Computed values

| crystal | space group | case | experiment | functional | remark | result |
|---|---|---|---|---|---|---|
| KAlTe2 | P42/m | (001) in-plane biaxial strain of +1.5% | - | HSE | - | strain along the (001) plane normal -0.275 % |
| PbCdSe2 | I-42d | - | - | HSE | doubtful: the cell is unstable against strain in DFT | second-order elastic constant C11 49.43 GPa; second-order elastic constant C12 39.14 GPa; second-order elastic constant C13 37.70 GPa; second-order elastic constant C33 42.30 GPa; second-order elastic constant C44 -0.83 GPa |
| Na2SrSe2 | P-3m1 | - | - | r²SCAN | - | second-order elastic constant C13 21.73 GPa; second-order elastic constant C33 54.98 GPa; second-order elastic constant C44 23.37 GPa; ν (Hill average) 0.248; polycrystalline longitudinal elastic wave velocity vl 4.215 km/s; aggregate shear-wave velocity VS 2.440 km/s |
| Sc2RuIr | Fm-3m | - | - | PBEsol+DMFT | - | largest paramagnetic-state d-shell local moment at long times 0.066 μB; largest instantaneous d-shell magnetic moment 1.417 μB; effective mass enhancement 1.037 |
| Co2PtNi2Al5 | P4mm | ordered P4mm structure with 9% unlike-atom pairs | - | mBEEF | - | computed E_gap 0.0 eV |
| ZrCu2Ni2In | P-4m2 | - | - | PET-OMat-S (machine-learned potential) | - | bulk modulus B0 138 GPa |
| Pb3Cl4Br2 | P-3m1 | - | - | rev-vdW-DF2 | doubtful | hole effective mass mh* harmonically averaged over directions 2.349 m0 |
| selenious anhydride | Pmc21 | (100) in-plane biaxial strain of +0.75% | unstrained SeO2 (P42/mbc): refractive index = 1.76 (at 589 nm) | rev-vdW-DF2 | doubtful: it relaxed to a cell whose proportions differ from the given one's by over 8% | strong-absorption edge at α = 10 × 10⁴ cm⁻¹ 3.813 eV; optical reflectivity at a wavelength of 589 nm 16.40 %; n at 589 nm 2.361; 589 nm extinction coefficient 0.000; n at 193 nm 1.754; 193 nm extinction coefficient 1.573 |
| Co2CuAl3 | P4/mmm | - | - | r²SCAN | - | unit cell dimension a 2.825 Å; c-axis lattice parameter 8.861 Å; crystallographic density Dx 6.162 g cm⁻³; mean nearest-neighbour distance 2.464 Å; min. Co–1NN distance 2.443 Å; longest Co bond length in the first coordination shell 2.458 Å |
| Mn2IrN | P-6m2 | - | - | HSE | - | computed E_gap 0.0 eV |
| Mn5Fe2Co3 | P4/mmm | - | - | GGA-PBEsol | - | volume 11 Å³/atom |
| C4H6N4O4 | R-3 | external pressure of 4 GPa | - | r²SCAN+D3(BJ) | - | dilatation ΔV/V -12.13 % |
| NbCo4Ti5 | P4/mmm | - | - | r²SCAN | - | net magnetic moment μ 0.3 Bohr magnetons per atom |
| IrInS4 | P2/m | on the lattice of IrAuS4 | - | PBE0 | - | computed E_gap 1.7 eV |
| CCl3F3Ge | C2/m | - | - | r²SCAN+D3(BJ) | doubtful | average electron effective mass 2.37 m0 |
| Gd2Ni2In | P4/mbm | - | - | GGA-PBEsol | - | net magnetic moment μ 2.8 Bohr magnetons per atom |
| HfTiMo2Si4 | Pmm2 | external pressure of 3 GPa | - | r²SCAN | - | volume 15 Å³/atom |
| MgLa2NiIn | P4/mmm | - | - | r²SCAN | - | unit cell dimension a 5.299 Å; c-axis lattice parameter 5.000 Å; crystallographic density Dx 5.626 g cm⁻³; mean nearest-neighbour distance 2.788 Å; min. La–1NN distance 2.649 Å; longest La bond length in the first coordination shell 2.649 Å |
| Mn2GeI6 | P-31m | - | - | r²SCAN+rVV10 | doubtful | average electron effective mass 1.94 m0 |
| MgAgInTe3 | Cm | - | - | GGA-PBEsol | - | average electron effective mass 0.07 m0 |
| Pt5NiPdSi2 | I-4m2 | (001) in-plane biaxial strain of +1% | - | r²SCAN | - | N(E) within ~0.2 eV of EF 0.644 states/eV per atom; strain-induced change in total energy 2.055 meV atom⁻¹; mean in-plane stress σ∥ (positive = tensile) 2.000 GPa |
| CrPt | P4/mmm | - | - | r²SCAN+SOC | - | net magnetic moment μ 0.0 Bohr magnetons per atom |
| LiNbO3-type magnesium titanium trioxide | - | (0001) plane strained biaxially by +2%, remaining dimensions unchanged | - | rigid-ion Morse (force field) | - | strain-induced change in total energy 11.45 meV atom⁻¹; mean in-plane stress σ∥ (positive = tensile) 8.513 GPa |
| Pt2Ni2GeSi | P4mm | - | - | GGA-PBEsol | - | second-order elastic constant C33 372.1 GPa; second-order elastic constant C44 49.71 GPa; ν (Hill average) 0.373; polycrystalline longitudinal elastic wave velocity vl 4.829 km/s; aggregate shear-wave velocity VS 2.172 km/s; Debye temperature from elastic constants 310.4 K |